First-principles data

BPSG dielectric containing three boron and two phosphorus atoms per 14 silicon atoms (represented by Si28B6P4O75), reaction B-O + HBr → B-Br + H-O of one molecule with one B-O bond, reactant complex at one typical site, bond length 1.35 Å, attacked B bound to 3 O, leaving O bound to 1 B and 1 Si with a bond angle of 142° by r²SCAN+rVV10 (remark: the glass is a bond-switching model) -> B–O distance for the scissile bond (attacked to departing atom) 1.35 Å, distance from the molecule-derived Br to the attacked B site 4.28 Å, Br(molecule)–H(transferred) distance 1.44 Å, d(O_leaving–H_transferred) 4.18 Å